DFT results

Cs2TaBrI5 (space group No. 107), S_{Br}, substituted fraction x = 1/4 by OFR2 => density of states N(E) averaged over approximately EF ± 0.4 eV 0.667 states/eV per atom
Ti3VAl2C2 (space group P-3m1), Ta substituting for Ti (site 3 of 3), 16.7% Ta by LDA => density of states N(E) averaged over approximately EF ± 0.4 eV 0.442 states/eV per atom